First-principles data

DFT-PBEsol predicts that a (100)-oriented surface of lanthanum copper gold germanide LaCuAuGe2 in I-4m2 (d_slab = 10.7 Å) has a D(E) averaged from about 0.2 eV below to about 0.2 eV above E_F of 0.418 states/eV per atom. DFT-r2SCAN predicts that substitutional silver on the nickel site (site 1 of 4) in Fe-Pt-Pd-Ni compound Fe6PtPdNi4 in P4mm (Ag doping level: 12.5%) has a D(E) averaged from about 0.4 eV below to about 0.4 eV above E_F of 0.678 states/eV per atom, a DOS spin polarization near E_F of -57.58 %, a total magnetic moment per cell of 42.29 μB and a largest atomic spin magnetic moment of 3.101 μB. SOGGA predicts that a (010) slab of strontium gold silver germanide SrAu2AgGe (film thickness ca. 9 Å, Miller indices {100} referred to the underlying tetragonal lattice) has a work function of 3.61 eV. PET-OMat-S (machine-learned potential) predicts that the Pt-Ni-Al compound Pt6Ni5Al in C2/m has a G_VRH of 79.68 GPa, a polycrystalline Young's modulus (Hill) of 212.2 GPa, an isotropic Poisson ratio (VRH) of 0.332, a polycrystalline longitudinal elastic wave velocity v_l of 4.547 km/s, a transverse sound velocity v_t of the polycrystalline aggregate of 2.281 km/s and a Debye temperature Θ_D from the average sound velocity of 320.1 K. optPBE-vdW gives substitutional titanium on the aluminum site in aluminum diboride (AlB2) in P6/mmm (on 1 of 24 sublattice sites) (remark: doubtful) a substitutional energy of -2.52 eV. r²SCAN+rVV10 predicts that substitutional carbon on the nitrogen site in P4N3Cl11 in R3 (on 1 of 6 sublattice sites) has a total magnetic moment per cell of 1 μB and a largest atomic spin magnetic moment of 0.402 μB. r²SCAN0 predicts that substitutional iodine on the bromine site in Cs2GeCl5Br in I4mm (on 1 of 4 sublattice sites) has a calculated E_gap (HOMO-LUMO) of 3.522 eV. PBEsol+SOC gives the potassium palladium cobalt sulfide K2Pd2CoS4 in Fmmm a calculated E_gap of 0.00 eV. DFT-r2SCAN gives substitutional indium on the germanium site in Cr3GeC in Cmcm (on 1 of 6 sublattice sites) (remark: doubtful) a substitutional energy of 0.54 eV. DFT-r2SCAN predicts that a (100) slab of Ru-Al compound RuAl8 (≈13-Å-thick layer, film plane {110} in the underlying cubic frame) has a D(E) averaged from about 0.2 eV below to about 0.2 eV above E_F of 0.375 states/eV per atom. DFT-HSE06 gives substitutional sulfur on the tellurium site (site 5 of 6) in magnesium cadmium zinc telluride Mg3CdZn2Te6 in P1 (on 1 of 24 sublattice sites) a calculated widest DOS gap near the Fermi level E_F of 2.401 eV and a calculated E_gap (HOMO-LUMO) of 2.401 eV. DFT-r2SCAN gives Sc3Ni7P4 in C2/m a D(E) averaged from about 0.4 eV below to about 0.4 eV above E_F of 0.579 states/eV per atom. HSE03 predicts that a (10-10)-oriented surface of Gd-Cu-Cd compound GdCuCd in P-62m (d_slab = 12.8 Å) has a calculated E_gap of 0.00 eV. rMS-RPBEl predicts that substitutional silicon on the aluminum site in Hf-Pd-Al compound Hf2PdAl3 in P63/mmc (on 1 of 18 sublattice sites) has a D(E) averaged from about 0.4 eV below to about 0.4 eV above E_F of 0.760 states/eV per atom. DFT-r2SCAN gives americium(III) chloride (AmCl3) in P63/m (remark: doubtful: it includes the strain energy of another functional's geometry) a heat of formation of -2.30 eV/atom. Experimentally, it has a formation enthalpy of -251.3 kcal/mol (298 K). DFT-r2SCAN gives ordered Hf0.25Zr1.75N2O in Imm2 (remark: doubtful: two programs disagree under PBEsol) a calculated E_gap of 2.07 eV.